With r2SCAN, we obtain for an O atom (bonded to 3 In at 2.05 to 2.10 Å) in amorphous indium gallium oxide with an atomic In:Ga ratio of 3:1 (defect-free, quenched sample 7) (remark: such values missed their lab check; a learned potential made the glass) a ¹⁷O quadrupole coupling C_Q (eQV_zz/h) of 4.47 MHz and an electric-field-gradient (EFG) asymmetry η of 0.17.
Calculations on an O atom (bonded to 3 In and 1 Zn; 2.68 Å from the defect) at interstitial H (charge -1; as H on metal; nearest metals In at 1.8 Å, Ga at 1.9 Å, Zn at 2.5 Å, Zn at 3.2 Å and In at 3.3 Å) in a-InGaZnO (In:Ga:Zn = 2:1:3) with r2SCAN (remark: such values missed their lab check; a learned potential made the glass; usually not the lowest form at this charge; includes a lasting rearrangement of the glass; the sign means little, as η is near 1) yield a ¹⁷O quadrupole coupling C_Q (eQV_zz/h) of -3.01 MHz and an electric-field-gradient (EFG) asymmetry η of 0.98.
Calculations on an O atom (bonded to 2 In and 2 Zn; 3.30 Å from the defect) at an O vacancy (charge 0; the missing O was bonded to 1 In and 2 Zn; nearest metals Zn at 1.7 Å, Zn at 1.8 Å, In at 1.8 Å, In at 3.2 Å and Ga at 3.5 Å) in a-InGaZnO (In:Ga:Zn = 3:1:2) with HSE06 on r2SCAN geometries (remark: such values missed their lab check; a learned potential made the glass) yield a ¹⁷O quadrupole coupling C_Q (eQV_zz/h) of 2.75 MHz.
With r2SCAN, we obtain for an O atom (bonded to 2 Ga and 2 Zn; to 2 Ga and 1 Zn without the defect; 2.66 Å from the defect) at an O vacancy holding two H (charge 0; as two H on metals; the missing O was bonded to 2 Ga and 1 Zn; nearest metals Ga at 1.8 Å, Ga at 2.1 Å, Zn at 2.1 Å, Ga at 3.5 Å and Zn at 3.7 Å) in amorphous gallium zinc oxide with an atomic Ga:Zn ratio of 1:1 (remark: such values missed their lab check; a learned potential made the glass; the sign means little, as η is near 1) a ¹⁷O quadrupole coupling C_Q (eQV_zz/h) of 2.73 MHz and an electric-field-gradient (EFG) asymmetry η of 0.91.
Calculations on an O atom (bonded to 2 In and 2 Zn; 2.90 Å from the defect) at an O vacancy holding two H (charge 0; as two H on metals; the missing O was bonded to 1 In and 2 Zn; nearest metals Zn at 1.9 Å, In at 2.1 Å, Zn at 2.1 Å, Zn at 2.8 Å and Zn at 3.0 Å) in a-InGaZnO (In:Ga:Zn = 5:1:6) with LAK on r2SCAN geometries (remark: such values missed their lab check; a learned potential made the glass; includes a lasting rearrangement of the glass) yield a ¹⁷O quadrupole coupling C_Q (eQV_zz/h) of 1.43 MHz.
With r2SCAN, we obtain for an O atom (bonded to 2 In, 1 Ga and 1 Zn; 2.70 Å from the defect) at an O vacancy holding one H (charge +1; as H on metal; the missing O was bonded to 2 In and 1 Ga; nearest metals Ga at 1.9 Å, In at 2.3 Å, In at 2.3 Å, Zn at 3.0 Å and In at 3.7 Å) in a-InGaZnO (In:Ga:Zn = 1:2:1) (remark: such values missed their lab check; a learned potential made the glass) a ¹⁷O quadrupole coupling C_Q (eQV_zz/h) of -3.74 MHz and an electric-field-gradient (EFG) asymmetry η of 0.56.
Calculations on an O atom (bonded to 3 In at 2.04 to 2.23 Å) in a-InGaZnO (In:Ga:Zn = 3:1:1) (defect-free, quenched sample 6) with HSE06 on r2SCAN geometries (remark: such values missed their lab check; a learned potential made the glass) yield a ¹⁷O quadrupole coupling C_Q (eQV_zz/h) of 6.51 MHz.
With HSE06 on r2SCAN geometries, we obtain for an O atom (bonded to 2 In and 1 Ga; 2.59 Å from the defect) at an O vacancy holding one H (charge -1; as H on metal; the missing O was bonded to 1 In and 2 Ga; nearest metals Ga at 1.3 Å, Ga at 2.0 Å, In at 2.2 Å, Ga at 3.5 Å and Ga at 3.6 Å) in amorphous indium gallium oxide with an atomic In:Ga ratio of 1:5 (remark: such values missed their lab check; a learned potential made the glass; metals trap two of the electrons, and in HSE06 such forms are almost never as stable as charge +1) a ¹⁷O quadrupole coupling C_Q (eQV_zz/h) of 5.35 MHz.
With HSE06 on r2SCAN geometries, we obtain for an O atom (bonded to 2 Ga; to 1 In and 2 Ga without the defect; 1.41 Å from the defect) at interstitial H (charge -1; as a hydroxyl; nearest metals Ga at 2.4 Å, Ga at 2.5 Å, In at 2.6 Å, Ga at 2.8 Å and In at 3.2 Å) in a-InGaZnO (In:Ga:Zn = 2:3:1) (remark: such values missed their lab check; a learned potential made the glass; the structure isn't a minimum in HSE06; metals trap two of the electrons, and in HSE06 such forms are almost never as stable as charge +1) a ¹⁷O quadrupole coupling C_Q (eQV_zz/h) of -4.30 MHz.
With LAK on r2SCAN geometries, we obtain for an O atom (bonded to 1 In and 3 Zn; 3.28 Å from the defect) at an O vacancy (charge +2; the missing O was bonded to 3 Zn; nearest metals Zn at 2.1 Å, Zn at 2.2 Å, Zn at 2.8 Å, Zn at 2.8 Å and Zn at 3.2 Å) in amorphous indium zinc oxide with an atomic In:Zn ratio of 1:2 (remark: such values missed their lab check; a learned potential made the glass) a ¹⁷O quadrupole coupling C_Q (eQV_zz/h) of 1.38 MHz.
Calculations on an O atom (bonded to 3 In and 1 Zn; 3.05 Å from the defect) at interstitial H (charge -1; as H on metal; nearest metals Zn at 1.7 Å, In at 1.8 Å, In at 2.6 Å, In at 3.3 Å and Ga at 3.7 Å) in a-InGaZnO (In:Ga:Zn = 3:2:1) with r2SCAN (remark: such values missed their lab check; a learned potential made the glass; usually not the lowest form at this charge) yield a ¹⁷O quadrupole coupling C_Q (eQV_zz/h) of -1.05 MHz and an electric-field-gradient (EFG) asymmetry η of 0.84.
With HSE06 on r2SCAN geometries, we obtain for an O atom (neighbours Ga at 1.87 Å (which has 4 O), Ga at 1.88 Å (4 O), Ga at 1.91 Å (4 O); 2.2 Å from the defect) at an O vacancy holding one H (charge +1; as H on metal; the missing O was bonded to 3 Ga; nearest metals Ga at 2.0 Å, Ga at 2.0 Å, Ga at 2.2 Å, Ga at 3.1 Å and Ga at 3.3 Å) in a-Ga2O3 (remark: such values missed their lab check; a learned potential made the glass) a ¹⁷O quadrupole coupling C_Q (eQV_zz/h) of 7.29 MHz and an electric-field-gradient (EFG) asymmetry η of 0.23.
With HSE06 on r2SCAN geometries, we obtain for an O atom (bonded to 2 Ga and 1 Zn at 1.81 to 1.96 Å) in amorphous gallium zinc oxide with an atomic Ga:Zn ratio of 1:2 (defect-free, quenched sample 3) (remark: such values missed their lab check; a learned potential made the glass) a ¹⁷O quadrupole coupling C_Q (eQV_zz/h) of 5.99 MHz.
With r2SCAN, we obtain for an O atom (bonded to 1 Ga and 3 Zn; 3.64 Å from the defect) at interstitial H (charge -1; as a hydroxyl; nearest metals Zn at 2.3 Å, In at 2.6 Å, Ga at 2.8 Å, In at 2.9 Å and Zn at 3.0 Å) in a-InGaZnO (In:Ga:Zn = 5:1:3) (remark: such values missed their lab check; a learned potential made the glass; it may ionize in a larger cell; metals trap two of the electrons, and in HSE06 such forms are almost never as stable as charge +1) a ¹⁷O quadrupole coupling C_Q (eQV_zz/h) of -2.29 MHz and an electric-field-gradient (EFG) asymmetry η of 0.53.
Calculations on an O atom (bonded to 4 In at 2.15 to 2.34 Å) in a-In2O3 (defect-free, quenched sample 6) with HSE06 on r2SCAN geometries (remark: such values missed their lab check; a learned potential made the glass) yield a ¹⁷O quadrupole coupling C_Q (eQV_zz/h) of 3.72 MHz.
With HSE06 on r2SCAN geometries, we obtain for an O atom (bonded to 2 In, 1 Ga and 1 Zn; 3.23 Å from the defect) at an O vacancy with one H 3.2 Å away (charge -1; as H on metal; the missing O was bonded to 1 In, 1 Ga and 2 Zn; the metals nearest to the vacant site are Ga at 1.5 Å, In at 1.9 Å, Zn at 2.2 Å, In at 3.0 Å and In at 3.6 Å) in amorphous In-Ga-Zn oxide (In:Ga:Zn = 2:1:2) (remark: such values missed their lab check; a learned potential made the glass; metals trap two of the electrons, and in HSE06 such forms are almost never as stable as charge +1) a ¹⁷O quadrupole coupling C_Q (eQV_zz/h) of 3.36 MHz.
Calculations on an O atom (bonded to 3 In and 1 Ga; 2.87 Å from the defect) at an O vacancy holding two H (charge 0; as two H on metals; the missing O was bonded to 2 In and 2 Ga; nearest metals In at 1.9 Å, Ga at 2.1 Å, In at 2.1 Å, Ga at 2.9 Å and Ga at 3.4 Å) in amorphous indium gallium oxide with an atomic In:Ga ratio of 2:1 with HSE06 on r2SCAN geometries (remark: such values missed their lab check; a learned potential made the glass; includes a lasting rearrangement of the glass) yield a ¹⁷O quadrupole coupling C_Q (eQV_zz/h) of -2.03 MHz.
Calculations on an O atom (bonded to 1 In and 2 Zn; 2.87 Å from the defect) at interstitial H (charge +1; as a hydroxyl; nearest metals In at 2.4 Å, Zn at 2.4 Å, In at 2.7 Å, Zn at 2.7 Å and In at 2.7 Å) in amorphous In-Zn oxide (In:Zn = 1:1) with LAK on r2SCAN geometries (remark: such values missed their lab check; a learned potential made the glass; the sign means little, as η is near 1) yield a ¹⁷O quadrupole coupling C_Q (eQV_zz/h) of -3.60 MHz.
With r2SCAN, we obtain for an O atom (bonded to 4 In at 2.19 to 2.29 Å) in amorphous In-Zn oxide (In:Zn = 2:1) (defect-free, quenched sample 7) (remark: such values missed their lab check; a learned potential made the glass) a ¹⁷O quadrupole coupling C_Q (eQV_zz/h) of -1.98 MHz and an electric-field-gradient (EFG) asymmetry η of 0.84.
With LAK on r2SCAN geometries, we obtain for an O atom (bonded to 4 Ga; to 3 Ga without the defect; 2.28 Å from the defect) at an O vacancy holding two H (charge +2; as one H on metal and a hydroxyl; the missing O was bonded to 3 Ga; nearest metals Ga at 1.9 Å, Ga at 2.0 Å, Ga at 2.4 Å, In at 3.3 Å and Ga at 3.3 Å) in amorphous indium gallium oxide with an atomic In:Ga ratio of 1:1 (remark: such values missed their lab check; a learned potential made the glass) a ¹⁷O quadrupole coupling C_Q (eQV_zz/h) of 2.62 MHz.
With LAK on r2SCAN geometries, we obtain for an O atom (bonded to 1 In and 3 Zn; 3.35 Å from the defect) at interstitial H (charge +1; as a hydroxyl; nearest metals Zn at 2.4 Å, Zn at 2.5 Å, Zn at 2.7 Å, In at 2.8 Å and Zn at 3.0 Å) in amorphous indium zinc oxide with an atomic In:Zn ratio of 1:3 (remark: such values missed their lab check; a learned potential made the glass) a ¹⁷O quadrupole coupling C_Q (eQV_zz/h) of -1.31 MHz.
With LAK on r2SCAN geometries, we obtain for an O atom (bonded to 3 In and 1 Zn; 3.14 Å from the defect) at an O vacancy with one H 3.0 Å away (charge -1; as H on metal; the missing O was bonded to 1 In, 1 Ga and 1 Zn; the metals nearest to the vacant site are Zn at 1.6 Å, In at 2.0 Å, Ga at 2.5 Å, Zn at 3.1 Å and Zn at 3.5 Å) in amorphous phase of InGaZnO4 (270 K/ps quench) (remark: such values missed their lab check; a learned potential made the glass; it may ionize in a larger cell; metals trap two of the electrons, and in HSE06 such forms are almost never as stable as charge +1; includes a lasting rearrangement of the glass) a ¹⁷O quadrupole coupling C_Q (eQV_zz/h) of 1.25 MHz.
Calculations on an O atom (bonded to 4 In; 3.08 Å from the defect) at interstitial H (charge -1; as a hydroxyl; nearest metals Zn at 2.5 Å, In at 2.6 Å, In at 2.9 Å, In at 2.9 Å and In at 3.0 Å) in amorphous indium zinc oxide with an atomic In:Zn ratio of 5:1 with HSE06 on r2SCAN geometries (remark: such values missed their lab check; a learned potential made the glass; it may ionize in a larger cell; metals trap two of the electrons, and in HSE06 such forms are almost never as stable as charge +1) yield a ¹⁷O quadrupole coupling C_Q (eQV_zz/h) of 1.77 MHz.
Calculations on an O atom (bonded to 1 In and 2 Ga at 1.85 to 2.32 Å) in a-InGaZnO (In:Ga:Zn = 1:3:2) (defect-free, quenched sample 6) with r2SCAN (remark: such values missed their lab check; a learned potential made the glass) yield a ¹⁷O quadrupole coupling C_Q (eQV_zz/h) of 5.76 MHz and an electric-field-gradient (EFG) asymmetry η of 0.38.